Q: What does HSE06 give for a neutral Zn vacancy defect (site 1 of 2) in Zn3GeSb4 (I-42m) (32-atom simulation cell, with respect to the elemental phases) (remark: doubtful: it includes the strain energy of another functional's geometry)?
A: The energy of formation is 1.4 eV.

Task: estimate the HISS result for the In2AuNiPd(11-20) surface (P3m1) (6.6 Å slab).
Answer: workfunction 4.5 eV

Q: What does rVV10 give for a neutral H interstitial in PdLi2Br6 (P-31m) (cell size N_atoms = 27) (remark: doubtful)?
A: The computed largest eigenvalue gap in the neighborhood of the Fermi level is 0.441 eV.

Task: estimate the LDA result for Pt substituting for Cd in CdAs2 (I4122) (1 in 8).
Answer: computed energy gap between occupied and unoccupied states 0.000 eV